Computed values

crystal & symmetry & method & remark & result & experiment \\
\hline
hexagonal AlYO3 & P63/mmc & rev-vdW-DF2 & - & length of lattice vector a 3.460 Å; unit-cell parameter c 11.438 Å & a = 3.678, c = 10.52 Å (hexagonal) \\
monazite-type SmPO4 & - & HSEsol & 4f levels left out & calculated smallest valence-to-conduction band separation at the same k-point 7.68 eV & - \\